Calculated properties

Q: What does r2SCAN give for the (0001) surface of FeCo5Al4 [R-3m]?
A: The γ_surf is 2.51 J m⁻².

Task: estimate the r2SCAN result for PrKTe2 [R-3m].
Answer: formation energy per atom -1.69 eV/atom